Computed values

DFT-PBEsol gives zinc-blende ZnS a ν$_H$ of 0.307, a longitudinal sound speed in the polycrystalline material of 5.466 km s⁻¹, a transverse sound velocity v$_t$ of the polycrystalline aggregate of 2.883 km s⁻¹ and a Debye temperature from elastic constants of 358.1 K. In the lab, it shows a Poisson's ratio of 0.32 (polycrystal, 298 K, multispectral grade, vapor deposited), a longitudinal speed of sound of 5.38 km/s (sphalerite, isotropic polycrystalline average), a transverse speed of sound of 2.56 km/s (sphalerite) and a Debye temperature of 350 K (zinc blende, from elastic constants).

DFT-PBEsol gives chalcopyrite silver gallium telluride (applied [100]–[001] shear of +1.2%) (remark: without LO-TO splitting) a highest-frequency Γ mode without LO–TO splitting of 201 cm^-1.